Within HSE06, a neutral Sb vacancy (site 2 of 2) in BiSb2GaTe6 (Cm) (30-atom cell, from the pure elements) (remark: doubtful: it includes the strain energy of another functional's geometry) is found to have a ΔEf of 1.79 eV.
Within PBEsol, neutral antisite Bi on the Pd sublattice in Ba5Pd2Bi (Fmmm, #69) (32-atom host supercell, chemical potentials taken from the elemental phases) is found to have a ΔEf of -1.13 eV.
Within PBEsol, the (100) surface of Cu2InAlTe4 (I-4) (6.1 Å film) is found to have a calculated direct band gap of 0.895 eV.
Within PET-OMat-S (machine-learned potential), a Ba3Ga4Si2(1 1 0) slab (C2/m, #12) (d_slab = 4.0 Å) is found to have a surface energy σ of 0.62 J m⁻².
Within PET-OMAD-S+D3(BJ) (machine-learned potential), LiBaGaP2 (C2/m, #12) is found to have a ΔHf of -0.84 eV per atom.
A neutral vacancy on the Cr sublattice (4-fold site) in Cr3AgO8 (P-1, #2) (36 atoms/cell) was studied in HSE06 (remark: doubtful), where its calculated largest gap near EF equals 1.196 eV, its calculated occupied-unoccupied gap equals 1.196 eV, its net μ_spin per cell equals 3 μB and its maximum local spin moment equals 1.754 μB.
a beta-TiCu4(1 0 0) slab (d_slab = 4.5 Å) was studied in r2SCAN+D3(BJ), where its electronic density of states near the Fermi level (within about 0.4 eV) equals 0.611 states/eV per atom.
Within SOGGA11, Ca5CoO6 (C2/m, #12) is found to have a maximum local spin moment of 2.571 μB.
Bi replacing Mo (site 3 of 3) in TaMo3Se8 (Pm, #6) (1/6 substitution) was studied in LDA (remark: doubtful: it includes the strain energy of another functional's geometry), where its energy of substitution equals 4.21 eV.
Si replacing P in SrGe2P2 (R-3m, #166) (1/14 substitution) was studied in r2SCAN+rVV10, where its energy of substitution equals 0.99 eV.
La4AlGa3O12 (P-1, #2) was studied in r2SCAN (remark: doubtful), where its mh* (harmonic average over directions) equals 1.696 m_0.
Within HSE06+D3(BJ), a sheet of W2Se3Te (P2/m) (2 layers) is found to have a valence band maximum below the vacuum level of 4.85 eV.
A neutral Mg vacancy in MgSc2Mn (P4/mmm) (32-atom cell) was studied in PBEsol+DMFT, where its long-time d-shell moment in the paramagnet (maximum over sites) equals 1.247 μB and its largest instantaneous d-electron local moment equals 2.247 μB.
a CaInN(1 0 0) slab (P4/nmm, #129) (d_slab = 10.9 Å) was studied in r2SCAN, where its surface energy σ equals 0.94 J m⁻².
Fe5Ni (P-1, #2) was studied in SevenNet-0 (machine-learned potential), where its compression modulus equals 140 GPa.
Fe substituting for Co (site 1 of 2) in Ca2Co3O8 (C2/m) (1 in 6) was studied in mTASK, where its electronic density of states near the Fermi level (within about 0.4 eV) equals 0.221 states/eV per atom, its spin polarization ratio near the Fermi energy equals -36.48 %, its net μ_spin per cell equals 22.99 μB and its maximum local spin moment equals 3.281 μB.
Ca4Ga2Al (R-3m, #166) was studied in TM, where its electronic density of states near the Fermi level (within about 0.2 eV) equals 0.547 states/eV per atom.
Within r2SCAN, the (001) surface of BaAgSbSe3 (P21/m) (9.0 Å film) (remark: doubtful: it includes the strain energy of another functional's geometry) is found to have a surface energy σ of 0.30 J m⁻².
Within HSE06, a two-dimensional structure of MnPt2Se6 (C2/m, #12) (1 monolayer) is found to have a net spin moment of 0.33 Bohr magnetons per atom.
Within WC, D019 La3Al is found to have an electronic density of states near the Fermi level (within about 0.2 eV) of 1.164 states/eV per atom.
Sr4Ca2SnGeTe8 (C2/m, #12) was studied in vdW-DF (remark: doubtful), where its electron effective mass equals 0.26 m_0.
A neutral vacancy on the Sc sublattice (site 2 of 2) in Sc3In3Ga2N8 (P2/m, #10) (32 atoms/cell) was studied in HSE06 (remark: doubtful), where its calculated largest gap near EF equals 1.312 eV.
The (11-20) surface of RhPtCu2 (R3m) (8.0 Å film) was studied in HSE12, where its calculated band gap equals 0.00 eV.
FePd3Cu (Cmcm, #63) was studied in EAM (force field), where its compression modulus equals 169 GPa.